Computed values

Calculations on GaPZr2 (R-3m, no. 166) with r2SCAN meta-GGA (remark: doubtful) yield a phonon-limited basal-plane resistivity at room temperature of 35.62 uOhm cm, a c-axis resistivity due to electron-phonon scattering at room temperature of 43.51 uOhm cm, a λe-ph of 0.144 and an electron mean free path at room temperature of 20.29 nm.
With r2SCAN meta-GGA, we obtain for InIrRhZr (I-4m2, no. 119) a phonon-limited basal-plane resistivity at room temperature of 63.37 uOhm cm, a c-axis resistivity due to electron-phonon scattering at room temperature of 4.145 uOhm cm, a λe-ph of 0.190 and an electron mean free path at room temperature of 16.97 nm.
With r2SCAN meta-GGA, we obtain for HfV3C2N2 (P3m1) (remark: doubtful) a phonon-limited basal-plane resistivity at room temperature of 126.2 uOhm cm, a c-axis resistivity due to electron-phonon scattering at room temperature of 47.16 uOhm cm, a λe-ph of 0.984 and an electron mean free path at room temperature of 1.371 nm.
With DFT (PBEsol), we obtain for CHf2NTa (R3m, no. 160) (in the Hf2ZrCN lattice) a phonon-limited basal-plane resistivity at room temperature of 52.65 uOhm cm, a c-axis resistivity due to electron-phonon scattering at room temperature of 33.09 uOhm cm, a λe-ph of 0.373 and an electron mean free path at room temperature of 6.301 nm.
With r2SCAN meta-GGA, we obtain for 211 MAX phase AlCTi2 a phonon-limited basal-plane resistivity at room temperature of 8.377 uOhm cm, a c-axis resistivity due to electron-phonon scattering at room temperature of 32.77 uOhm cm, a λe-ph of 0.161 and an electron mean free path at room temperature of 15.70 nm. Experiment gives AlCTi2 (P63/mmc) a resistivity of 22.7 μΩ cm (ceramic) and a resistivity of 23 μΩ cm (300 K).
With r2SCAN meta-GGA, we obtain for Ti3VC2Si2 (P3m1) (on the lattice of Ti3VC2Ge2) a phonon-limited basal-plane resistivity at room temperature of 40.73 uOhm cm, a c-axis resistivity due to electron-phonon scattering at room temperature of 59.70 uOhm cm and an electron mean free path at room temperature of 3.330 nm.
With r2SCAN meta-GGA, we obtain for Cu6InSb (P-6m2, no. 187) a phonon-limited basal-plane resistivity at room temperature of 11.79 uOhm cm, a c-axis resistivity due to electron-phonon scattering at room temperature of 9.592 uOhm cm, a λe-ph of 0.363 and an electron mean free path at room temperature of 10.69 nm.
With r2SCAN meta-GGA, we obtain for Cd2InN (R-3m, no. 166) (in the Mg2InN lattice) a phonon-limited basal-plane resistivity at room temperature of 29.78 uOhm cm, a c-axis resistivity due to electron-phonon scattering at room temperature of 97.01 uOhm cm, a λe-ph of 0.747 and an electron mean free path at room temperature of 5.558 nm.